Simulation summary

Crystal; Symmetry; Functional; Remark; Energy of the lowest plasmon for the best-conducting or the mean polarisation [eV]
Ca₂GeIr₂; Immm; r²SCAN+rVV10, for the best-conducting or the mean polarisation; above a zero of ε1 at 1.29 eV that is too damped to count; 12.08